| Formula | Symmetry | Case | Method | Remark | Result |
|---|---|---|---|---|---|
| Bi2TaSbO8 | P-1 | - | hybrid DFT (HSE06) | without LO-TO splitting | highest-frequency Γ mode without LO–TO splitting 870 cm⁻¹ |
| Cs2TeI2Cl4 | P-1 | - | r2SCAN+rVV10 | - | theoretical electronic band gap 2.2 eV |
| Na4BaAsP | R3m | - | r2SCAN+rVV10 | - | formation enthalpy -0.7 eV atom⁻¹ |
| Ca3GeSe4 | Pmn21 | - | r2SCAN+rVV10 | - | mean effective mass m* of the heavier charge carrier 0.29 m_e |
| LaH4 | I4/mmm | - | r2SCAN+rVV10 | - | maximum directional plasma frequency ωp,max 6.68 eV; range of the plasma energy ħω_p over all directions (highest minus lowest) 2.95 eV |
| VMoRuGa | F-43m | - | DFT (PBEsol) | - | magnetic moment 0.0 Bohr magnetons per atom |
| NbOCl3 | P-421m | - | r2SCAN+rVV10 | without LO-TO splitting | highest-frequency Γ mode without LO–TO splitting 648 cm⁻¹ |
| Y3InN | Pm-3m | - | DFT (PBEsol) | - | magnetic moment 0.0 Bohr magnetons per atom |
| Sc2CoIn | P4/mmm | - | DFT (r2SCAN) | - | mass density 5.73 g cm⁻³; formation energy ΔEcp relative to the most competing phases -12 meV/atom; crystal binding energy relative to isolated atoms 4.26 eV atom⁻¹; total density of states (TDOS) at EF 0.44 per eV per atom |
| AgCuGa2O4 | R-3m | - | hybrid DFT (HSE06) | - | theoretical electronic band gap 1.7 eV |
| Nb6AlSb | Pm-3 | - | DFT (r2SCAN) | - | formation enthalpy -0.3 eV atom⁻¹ |
| CsRb2LuF6 | Fm-3m | - | DFT (r2SCAN) | - | mass density 4.21 g cm⁻³; formation energy ΔEcp relative to the most competing phases 105 meV/atom; crystal binding energy relative to isolated atoms 4.63 eV atom⁻¹ |
| CaICl | P213 | - | DD-RSH-CAM with spin-orbit coupling | - | theoretical DD-RSH-CAM direct–fundamental gap difference Eg,dir − Eg 0.00 eV |
| NaZrMnH6 | F-43m | - | DFT (r2SCAN) | - | r2SCAN high-frequency relative permittivity 8.83 |
| CaMg5P4 | P-3m1 | - | DFT (r2SCAN) | - | r2SCAN high-frequency relative permittivity 7.42 |
| Hf3ZnB4 | P-6m2 | - | DFT (r2SCAN) | - | formation enthalpy -0.8 eV atom⁻¹ |
| CaZnPCl | P63mc | - | r2SCAN+rVV10 | - | formation enthalpy -1.5 eV atom⁻¹ |
| Tl2FeIF4 | P4/mmm | - | DFT (r2SCAN) | - | cell volume per atom 21 A^3/atom |
| Y2TcH6 | Fm-3m | - | linear response in PBEsol | - | electron-phonon coupling parameter λel-ph 1.51 |
| LaTa2O5N | P4/mmm | - | DFT (r2SCAN) | - | magnetic moment 0.0 Bohr magnetons per atom |
| NaPd3H | Pm-3m | compare: mixture | DFT (LDA) | - | V_LDA 12.36 A^3/atom; LDA-calculated formation enthalpy ΔHf at 0 K -0.155 eV atom⁻¹ |
| YbCd2P2 | P-3m1 | - | DFT (r2SCAN) | - | mass density 7.00 g cm⁻³; formation energy ΔEcp relative to the most competing phases -56 meV/atom; crystal binding energy relative to isolated atoms 2.91 eV atom⁻¹ |
| Be2Th3Si2O4 | I4/mmm | - | DFT (r2SCAN) | - | formation enthalpy -2.4 eV atom⁻¹ |
| Cs2GeBrCl3 | Aem2 | - | DFT (r2SCAN) | - | pressure dependence of the mean index of refraction d⟨n⟩/dP 130.90 10⁻³ per GPa; max. stress optical coefficient (SOC) 176.03 per TPa; highest AO figure of merit for longitudinal acoustic waves 934.04 10⁻¹⁵ s³/kg; highest value of the Brillouin figure n⁷p²/(ρv) 7394.6 10⁻⁹ m² s/kg |